DFT results

an N dangling bond (backed by two Si) with added H near the interface of SiO2 on Si3N4 (model 2), 5.1 Å into the amorphous Si3N4 from interface 1 | hybrid DFT (HSE06) (remark: one site in one model; shallow levels aren't counted; a lower structure may be missing) | charge state stable throughout the band gap of amorphous Si3N4: 0.00 e